Simulation summary

| Crystal | System | Theory | Remark | Stable charge state q for all Fermi levels in the 4H-SiC gap [e] |
|---|---|---|---|---|
| near-interface C dangling-bond defect (three Si neighbors) in the polar-face SiO₂/4H-SiC stack after substitution of N for the undercoordinated atom | depth 0.9 Å in the 4H-SiC, SiO₂ on C-face (0001̄), interface 2 | HISS | one site in one model; shallow levels aren't counted | 0.00 |
| •C≡Si3 center with H added close to the interface of Al₂O₃ with (0001)-oriented 4H-SiC | depth 1.1 Å in the 4H-SiC, Al₂O₃ on C-face (0001̄), interface 2 | HISS | one site in one model; shallow levels aren't counted; a lower structure may be missing | 0.00 |